Ag6Zn6Sn (Immm, orthorhombic) was studied in r²SCAN, where its ωp equals 4.81 eV, its rms band velocity at the Fermi level equals 7.60 ×10⁵ m/s, its ρ0λ product equals 17.0 ×10⁻¹⁶ Ω m², its smallest principal plasma frequency equals 4.49 eV, its maximum plasma frequency equals 5.01 eV and its resistivity–mean free path product along the best axis equals 15.6 ×10⁻¹⁶ Ω m².